IrAu$_3$Zn$_4$ in Pmm2 was studied in r²SCAN, where its calculated band-gap energy equals 0.00 eV.